With PBE, we obtain for ordered Ti₀.₅Hf₀.₅CoSi (P2₁/m) a Hf-site bond length averaged over the 15 nearest neighbours of 2.915 Å.